Calculated properties

| crystal | space group | case | method | remark | result |
|---|---|---|---|---|---|
| Ta$_{2}$SnS$_{4}$Se$_{2}$ | P3m1, No. 156 | (0001) in-plane biaxial strain of +1.2% | r2SCAN+rVV10 | - | DOS within ~0.2 eV of E$_{F}$ 0.656 states/eV per atom |
| Sc6SnGeTe4 | C2/m | - | HSE06 | doubtful: it includes the strain energy of another functional's geometry | formation energy from the elements -1.16 eV per atom |
| Fe$_{5}$Ni$_{4}$Si$_{3}$ | Imm2, No. 44 | ordered Imm2 structure with 50% unlike-atom pairs | HSE06 | - | DOS within ~0.4 eV of E$_{F}$ 0.279 states/eV per atom; spin polarisation near the Fermi level -6.56 %; largest atomic spin magnetic moment 3.034 Bohr magnetons |
| Na$_{2}$ScCrO$_{4}$ | P2/m, No. 10 | - | MACE-MPA-0 (machine-learned potential) | - | frequency of the lowest Γ-point optical mode (negative values denote imaginary frequencies) 161.8 cm-1 |